formula & symmetry & system & theory & remark & result & measured \\
\hline
Al4CO4 & I-4 & - & PBEsol & - & energy of formation -2.23 eV per atom & Al4CO4 (phase not stated): formation enthalpy = -557.8 kcal/mol (298 K, critically assessed value) \\
orthorhombic Ba$_{2}$SrO$_{3}$ & Immm & - & BEEF-vdW & - & bulk modulus 70 GPa & - \\
tetragonal Ti$_{2}$PdPtGe$_{2}$ & P$\bar{4}$m2 & - & BEEF-vdW & - & energy of mixing from TiPtGe and TiPdGe in the F-43m structure 1.030 meV/atom & - \\
tetragonal CaSnTe$_{2}$ & P4/mmm & ε$_{biax}$ = -4.5% in the (001) plane, all other strains zero & revTPSS & - & energy relative to the unstrained cell 56.21 meV/atom; mean in-plane stress, positive in tension -7.044 GPa & - \\
antifluorite K$_{2}$S & - & - & LDA & - & Poisson's ratio (Hill average) 0.305; longitudinal speed of sound in a polycrystal 4.384 km/s; transverse speed of sound in a polycrystal 2.324 km/s; elastic Debye temperature 245.8 K & - \\
trigonal Cd$_{5}$Hg$_{3}$S$_{8}$ & P3m1 & under biaxial strain of -1% in the (0001) plane & Stillinger-Weber (force field) & without LO-TO splitting & top optical phonon 383 cm⁻¹ & - \\
monoclinic Sn$_{6}$As$_{5}$P & Cm & - & SCAN+rVV10 & - & volume 27.5 Å³ per atom & - \\
monoclinic Hf$_{2}$ZrS$_{4}$Se$_{2}$ & Cm & - & rVV10 & doubtful & mean electron mass 0.61 electron masses & - \\
trigonal SrAs$_{2}$O$_{6}$ & P$\bar{3}$1m & - & PET-OMat-S (machine-learned potential) & - & mean lattice thermal conductivity at 300 K 10.74 W/(m K); lattice thermal conductivity across the c axis at 300 K 13.10 W/(m K); lattice thermal conductivity along the c axis at 300 K 6.017 W/(m K); mean lattice thermal conductivity at 300 K with a single isotope of each element 10.77 W/(m K) & - \\
orthorhombic Li$_{3}$Nb$_{3}$Fe$_{2}$OsSn$_{3}$ & Imm2 & - & mBEEF & - & energy of formation -0.29 eV per atom & - \\
tetragonal ZrTe & P4/nmm & under biaxial strain of -1.2% in the (001) plane & r²SCAN+D3(BJ) & - & strain normal to the (001) plane 0.842 % & - \\
cubic intermetallic CeAu2Al & Fm-3m & on the lattice of CeAu2In & LDA & - & spin polarisation near the Fermi level 43.46 %; largest spin moment on one atom 0.407 μB & - \\
tetragonal Ag$_{2}$RbPS$_{4}$ & I$\bar{4}$2m & - & PBEsol & - & energy of formation -0.49 eV per atom & - \\
tetragonal K$_{2}$MgCl$_{2}$I$_{2}$ & I4/mmm & - & LDA & - & hole mass (harmonic mean over directions) 1.053 m_e & - \\
tetragonal Mg$_{6}$AuGa & I4/mmm & - & optB86b-vdW & - & computed band gap 0.00 eV & - \\
tetragonal Ta$_{2}$Pt & I4/mmm & - & HSE06 & - & computed band gap 0.00 eV & - \\